DFT results

Calculations on a two-dimensional (2D) nanosheet of SnPtS2Se2 (#12) (1L) with HSE06+D3 (remark: doubtful) yield an ionization potential of 6.2 eV.
With DFT-PBEsol, we obtain for the (110) surface of Sr2SnO4 (distrontium stannate) (#64) (t_film = 7.8 Å) an ionization potential of 5.0 eV.
With SOGGA, we obtain for In2Al3P3As2 (010) (#8) (t_film = 4.0 Å) an ionization potential of 5.6 eV.
Calculations on the (001) surface of lacunar spinel V4GaSe8 (F-43m) (15.1 Å film) with hybrid DFT (HSE06) yield an ionization potential of 5.6 eV.
Calculations on RbLiCl2 (100) (#129) (t_film = 7.1 Å) with r2SCAN+rVV10 yield an ionization potential of 6.6 eV.
Calculations on KCuTe (11-20) (#194) (t_film = 6.6 Å) with DFT (r2SCAN) yield an ionization potential of 4.3 eV.
Calculations on CdHg2Se3 (010) (#9) (t_film = 19.5 Å) with DFT (r2SCAN) yield an ionization potential of 5.5 eV.
Calculations on Rb2CaZn2S4 (010) (#12) (t_film = 4.0 Å) with DFT-PBEsol yield an ionization potential of 4.5 eV.
With DFT (LDA), we obtain for Y2Ge3N4O3 (100) (#113) (t_film = 11.7 Å) an ionization potential of 5.6 eV.
With hybrid DFT (HSE06), we obtain for a neutral missing selenium atom (site 2 of 3) in a sheet of In2Ga2Se3Te (calculated in a cell of 32 atoms) (remark: doubtful) an ionization potential of 5.9 eV.
Calculations on CdZnSSe (010) (#6) (t_film = 18.1 Å) with hybrid DFT (HSE06) yield an ionization potential of 6.3 eV.
Calculations on MgHg2SSe2 (010) (#36) (t_film = 10.9 Å) with DFT-PBEsol yield an ionization potential of 5.7 eV.
With EV93, we obtain for HgZn4Se2Te3 (11-20) (#160) (t_film = 6.3 Å) an ionization potential of 5.0 eV.
With MS-PBEl, we obtain for a two-dimensional (2D) nanosheet of matlockite-type PbFI (1L) an ionization potential of 6.6 eV.
With DFT-PBEsol, we obtain for CaAuBiSe3 (100) (#11) (t_film = 15.1 Å) an ionization potential of 4.8 eV.
Calculations on Cd4Se3Te (11-20) (#160) (t_film = 4.4 Å) with hybrid DFT (HSE06) yield an ionization potential of 6.2 eV.
Calculations on a sheet of TiSn2S6 (P-31m) (2 layers) with r2SCAN+D3(BJ) yield an ionization potential of 7.1 eV.
With DFT (LDA), we obtain for Ga2BAs2Sb (100) (#44) (t_film = 3.9 Å) an ionization potential of 5.3 eV.
Calculations on Bi3SbSe6 (010) (#11) (t_film = 8.2 Å) with HSE12s yield an ionization potential of 5.7 eV.
With hybrid DFT (HSE06), we obtain for antimony on the sulfur site (site 1 of 2) in a sheet of TiS2I2 (1 in every 12 substituted) (remark: doubtful) an ionization potential of 5.6 eV.
With DFT-PBEsol, we obtain for Ba2MgSO6 (110) (#225) (t_film = 5.5 Å) an ionization potential of 4.8 eV.
Calculations on a two-dimensional (2D) nanosheet of Sn2InSbTe5 (#36) (1L) with HSE12s yield an ionization potential of 4.9 eV.
Calculations on Pb6Se5Te (010) (#12) (t_film = 13.1 Å) with GAM yield an ionization potential of 4.5 eV.
With SCAN+rVV10, we obtain for the (100) surface of RbCaF3 (P4/mbm) (12.5 Å film) an ionization potential of 7.6 eV.